Calculated properties

Task: estimate the r2SCAN with HSE06 band edges result for Tb-site Mn in TbPO4 (I41/amd, No. 141) (growth conditions giving the lowest defect formation energy).
Answer: formation energy for E_F in the middle of the band gap -0.32 eV

Q: What does r2SCAN with HSE06 band edges give for F-site S in K5Y2Si4O13F (P21/m, No. 11) (growth conditions giving the lowest defect formation energy)?
A: The formation energy for E_F in the middle of the band gap is 0.82 eV.

Task: estimate the r2SCAN with HSE06 band edges result for Zr on Sc's site in Ni2Sc2O7 (Fd-3m) (in equilibrium with the phases into which the crystal would decompose) (remark: further charges may be stable).
Answer: formation energy for E_F in the middle of the band gap -0.30 eV

Q: What does r2SCAN+rVV10 with HSE06 band edges give for an O antisite on the Te site in Ba2OTe (P4/nmm, No. 129) (growth conditions giving the lowest defect formation energy)?
A: The formation energy for E_F in the middle of the band gap is 1.82 eV.